First-principles data

Calculations on FeTiSbO₆ (space group P4₂nm, tetragonal) with r2SCAN+U yield an electron effective mass of 2.40 electron masses. Calculations on La₂ScAlO (space group P4/mmm, tetragonal) with r2SCAN meta-GGA yield an elastic constant (C11) of 137 GPa, an elastic constant (C12) of 7.2 GPa, an elastic constant (C13) of 62.7 GPa, an elastic constant (C33) of 133 GPa, an elastic constant (C44) of 49.8 GPa and an elastic constant (C66) of 15.7 GPa.